Crystal & Space group & Case & Functional & Remark & Result \\
\hline
bimolecular surface reaction of Al(CH$_{3}$)$_{2}$ and MoOCl$_{4}$ adsorbates to Al(CH$_{3}$)$_{2}$Cl and MoOCl$_{3}$ adsorbates on the (110) face of molybdenum & - & - & harmonic transition-state theory on r2SCAN+rVV10//rev-vdW-DF2 & the same calculation in rev-vdW-DF2 missed its lab check on barriers; the path may rise further; only an estimate, as no saddle converged; further bonds break past the saddle & log10 of the site-normalized forward rate constant in s⁻¹ at unit coverages, 200 °C 6.8; log10 of the site-normalized forward rate constant in s⁻¹ at unit coverages, 300 °C 7.8; log10 of the site-normalized forward rate constant in s⁻¹ at unit coverages, 400 °C 8.4; log10 of the reverse rate constant in s⁻¹ at 300 °C, per site at unit coverages 2.7 \\
an N vacancy near the interface of pseudomorphic Al0.25Ga0.75N on GaN(0001) & - & 3.5 Å into the Al0.25Ga0.75N from interface 1, the Ga face, (0001), of GaN against Al0.25Ga0.75N, at a site bonded to 1 Al + 3 Ga & TASK & one site in one model; a metastable level in HSE06; the same calculation in HSE06 missed its lab check & +3/+2 trap level above the GaN valence band edge 0.32 eV \\
OH-covered m-HfO$_{2}$(001) with 7.6 nm⁻² bridge-bonded OH, after one-for-one Br-for-OH exchange of 1.9 OH nm⁻² & - & 1.05 nm^2 surface supercell & rev-vdW-DF2//r2SCAN+rVV10 & - & change in vacuum level on surface modification, aligned to the potential in the slab interior 0.47 eV \\
Ir(acac)(CO)2 adsorbed on Ir(111) precovered with 5.6 CO per nm² & - & 1.61 nm² cell, acac: acetylacetonate & rev-vdW-DF2 & - & net charge of the adsorbed species by Bader analysis -0.06 e; work function change upon adsorption, ΔΦ -0.95 eV; highest adsorbate normal-mode frequency (harmonic approximation) 3126 1/cm \\
pristine NiAl(110) & - & surface Ni atom (bonded to 6 Al and 4 Ni, and to O of the adsorbate; 0.2 Å below the adsorbate-free surface's top heavy atom) beside intact adsorbed OH, areal coverage of 1.08 per square nanometer & RPBE ΔSCF on r2SCAN+rVV10 geometries & its lab check passed, but had no case like this & Fermi-referenced Ni 2p3/2 XPS binding energy calibrated to a single measured peak 852.28 eV; XPS chemical shift of Ni 2p3/2 from the substrate component -0.59 eV \\
La$_{3}$Ge$_{3}$Cl$_{2}$ & C2/m & r²SCAN geometry, b < c < a setting & r2SCAN + spin-orbit coupling & without dispersion, so weakly bound layers or chains may lie too far apart & product of bulk resistivity and electron mean free path ρ$_{0λ}$ (constant λ, conductivity averaged over directions) 52.6 ×10⁻¹⁶ Ω m² \\
TiHCpCl2 adsorbed on Al-terminated Al3Ti(110) & - & - & rev-vdW-DF2 & - & r(Ti–Cl) within the adsorbate 2.56 angstrom; r(Ti–H) within the adsorbate 1.88 angstrom \\
copper dialuminide & I4/mcm & Nb$_\text{Al}$ center & RPBE & not checked against measurements & relative formation energy of Nb (most stable site = 0) under extreme Cu-rich conditions, at which a native defect forms at no energy cost 0.00 eV; relative formation energy of Nb (most stable site = 0) under extreme Al-rich conditions, at which a native defect forms at no energy cost 0.00 eV; formation energy relative to the most stable Nb site, at the midpoint of the chemical potential range 0.00 eV \\
InGaZnO$_{4}$ with an amorphous structure & - & In atom (neighbours O at 2.05, 2.06, 2.15 and 2.26 Å; H at 1.87 Å; nearest metal Ga at 3.10 Å; 1.87 Å from the defect) at an O vacancy holding two H (charge +1; as two H on metals; the missing O was bonded to 2 In, 1 Ga and 1 Zn; nearest metals In at 2.1 Å, Zn at 2.2 Å, Ga at 2.3 Å, In at 2.7 Å and Zn at 3.1 Å) & HSE06 on r2SCAN geometries & a learned potential made the glass; the structure isn't a minimum in HSE06; this form is never the stable one in HSE06 & s-projected atomic spin population (PAW sphere) 0.003 electrons; p-orbital spin population in the atom's PAW sphere 0.005 electrons; d-orbital spin population in the atom's PAW sphere 0.001 electrons \\
Al(CH3CH(CH2)CH3)(EtCp) adsorbed on Al/Co-terminated CoAl(110) & - & - & rev-vdW-DF2 & this method missed its lab check; the program warned about an electronic state & formation energy relative to Al(s), CH$_{4}$(g) and H$_{2}$(g) 6.41 eV \\
InGaZnO4 (R3m) with Ta on 6.25% of the In sites (7.7×10²⁰ cm⁻³) & - & crystal with Ga and Zn in separate layers, periodic array of neutral dopants, at the undoped r2SCAN lattice, no spin-orbit coupling & TASK on r2SCAN geometries & the same calculation in HSE06 missed its lab check & BM shift (undoped host, RBA, same electron density n) 1.362 eV; optical effective mass of the undoped host in the rigid-band approximation at the same electron concentration 0.507 m_0; bare plasma energy for the same number of electrons in the rigid bands of the undoped host 2.04 eV \\
Ru(0001) surface with a full monolayer of hydrogen adsorbed at fcc sites & - & reaction HfCp(NMe2)3 → C11H22HfN3* + H* (by C-H scission; HfCp(NMe2)3 = (cyclopentadienyl)tris(dimethylamido)hafnium), simulation cell cross-section 1.01 nm² & optB88-vdW//r2SCAN+rVV10 & r2SCAN+rVV10 missed its lab check on barriers; a lower, reacted state exists & E$_{a}$ from the adsorbed state 1.31 eV \\
α-cristobalite SiO$_{2}$(101) with 4.9 Q3 silanols (single Si-OH) per nm² & - & reaction O-H* + SiMe2(NMe2)2 → O-SiMe2(NMe2)* + HNMe2 (first ligand exchange), periodic surface cell, 1.63 nm² & rev-vdW-DF2//r2SCAN+rVV10 & not checked against measurements; includes a rearrangement after desorption; the by-product is still bonded & energy of desorption of the gaseous product -0.52 eV \\
BCl2 adsorbed on hydroxylated α-Al2O3(0001), with 15.3 bridging OH per nm² & - & coverage 0.73 per nm², intact & RPBE-D3//r2SCAN+rVV10 & not checked against measurements & adsorbate binding energy E$_{b}$ (more negative = stronger binding) -1.54 eV \\
the aqueous cleavage of the Si-O bond of SiH-O at a corner of the cage Si4O6, whose other corners bear H (a cluster model of hydrogen silsesquioxane) by HF2⁻ & - & 3 further explicit waters, etchant at 1 mol/L, associative path & B3LYP-D4/C-PCM & this method missed its lab check; rough, as its top isn't a saddle & ΔG at 25 °C from the lower to the upper of the two points defining the ωB97M-V barrier 25.8 kJ mol⁻¹ \\
tetragonal PTO & - & P$_\text{i}$ center & r2SCAN & - & distance between P and its nearest neighbor O in the +5 charge state 1.62 angstrom; distance between P and its nearest neighbor O in the +4 charge state 1.64 angstrom; distance between P and its nearest neighbor O in the +3 charge state 1.69 angstrom; distance between P and its nearest neighbor O in the -1 charge state 1.67 angstrom \\